* α-bismuth triselenide: r²SCAN+rVV10, corrected for spin-orbit coupling formation energy from the elements -0.3 eV atom⁻¹ [measured: formation enthalpy = -33.9 kcal/mol, or -0.294 eV/atom (298 K, vapour pressure)]